Calculated properties

When defect complex of an oxygen vacancy and an added hydrogen atom near the a-SiO2/a-InGaZnO4 heterointerface (within non-crystalline InGaZnO4, 2.2 Å from interface no. 2) is calculated with HSE06 (remark: one site in one model; shallow levels aren't counted; the passivant doesn't stay bonded at the defect; includes a wider rearrangement of the stack), the stable charge q between the valence and conduction band edges of a-InGaZnO4 is 3 e.
We ran HSE06 on an O vacancy near the interface of amorphous Al2O3 on amorphous InGaZnO4 (0.2 Å into the amorphous InGaZnO4 from interface 1) (remark: one site in one model; shallow levels aren't counted; a lower structure may be missing) and found that its stable charge q between the valence and conduction band edges of a-InGaZnO4 is 2 e.
When substitutional aluminum (Al_Ga) near the interface in an amorphous HfO2-on-InGaZnO4 stack, both layers amorphous (within non-crystalline InGaZnO4, 6.4 Å from interface no. 1) is calculated with HISS (remark: one site in one model; shallow levels aren't counted), the stable charge q between the valence and conduction band edges of a-InGaZnO4 is 0.00 e.